| compound | symmetry | method | remark | result |
|---|---|---|---|---|
| Ba2CrN3 | Cmce | DFT-HSE06 | - | calculated smallest direct band-gap energy E_g,dir 1.13 eV |
| Pb2BiSbO8 | Cmmm, #65 | DFT-HSE06 | - | calculated smallest direct band-gap energy E_g,dir 1.44 eV; bandgap calculated with spin–orbit coupling (SOC) 0.90 eV; calculated E_g^dir (with SOC) 1.40 eV |
| K2PdSe2 | Immm, #71 | DFT-HSE06 | - | calculated smallest direct band-gap energy E_g,dir 2.37 eV; bandgap calculated with spin–orbit coupling (SOC) 1.64 eV |
| YMnTeO6 | C2/c, #15 | DFT-HSE06 | - | calculated smallest direct band-gap energy E_g,dir 3.22 eV; bandgap calculated with spin–orbit coupling (SOC) 3.20 eV |
| Nd2Pt2O7 | Fd-3m | GW (G₀W₀@r²SCAN) | 4f levels left out | calculated smallest direct band-gap energy E_g,dir 3.03 eV; quasiparticle residue at the top of the valence band 0.74; Z_CBM 0.77; bandgap calculated with spin–orbit coupling (SOC) 2.56 eV; calculated E_g^dir (with SOC) 2.75 eV |
| Ba3In4O9 | R32, #155 | DFT-HSE06 | - | calculated smallest direct band-gap energy E_g,dir 3.08 eV; bandgap calculated with spin–orbit coupling (SOC) 3.08 eV |
| Cu2BeGeS4 | I-42m, #121 | DFT-HSE06 | - | calculated smallest direct band-gap energy E_g,dir 1.63 eV; bandgap calculated with spin–orbit coupling (SOC) 1.52 eV |
| Rb2LiLuSb2 | Ibam, #72 | r²SCAN+rVV10 | - | calculated smallest direct band-gap energy E_g,dir 1.45 eV; bandgap calculated with spin–orbit coupling (SOC) 1.41 eV |
| TlInNpCl6 | P4_2nm, #102 | DFT-HSE06 | - | calculated smallest direct band-gap energy E_g,dir 2.15 eV |
| P2Te2S9 | Cc | DFT-HSE06 | - | calculated smallest direct band-gap energy E_g,dir 2.13 eV; bandgap calculated with spin–orbit coupling (SOC) 1.96 eV; calculated E_g^dir (with SOC) 2.07 eV |
| Sr2Cr3O8 | P-1 | GW (G₀W₀@r²SCAN) | - | calculated smallest direct band-gap energy E_g,dir 1.07 eV; bandgap calculated with spin–orbit coupling (SOC) 1.05 eV; absolute energy difference between the majority- and minority-spin VBMs 1.88 eV; magnitude of the conduction-band-edge exchange splitting 1.50 eV; quasiparticle residue at the top of the valence band 0.64; Z_CBM 0.65 |
| K3ScSb2S6 | C2/m, #12 | r²SCAN+rVV10 | - | calculated smallest direct band-gap energy E_g,dir 1.74 eV; bandgap calculated with spin–orbit coupling (SOC) 1.68 eV |